Calculated properties

Ni2Cu3 in C2/m | r2SCAN | electron-phonon coupling constant λ: 0.070 | 300 K electron mean free path: 31.55 nm
SrHfO3 (strontium hafnium oxide) in Cmcm, +3% biaxial strain in the (001) plane | r2SCAN | longest Sr bond length in the first coordination shell: 2.755 angstrom | strain component in the direction normal to (001): -1.422 %
BaAg4La in F-43m | AM05 | computed electronic band gap: 0.00 eV
BaNi3Cu2 in P6/mmm | LAK | E_form: 0.12 eV atom⁻¹